First-principles data

formula  symmetry  method  mean atomic volume [Å³ per atom]
Be3Ni  #225  r2SCAN  8.3
B3O6Sb  #5  r2SCAN+rVV10  10.7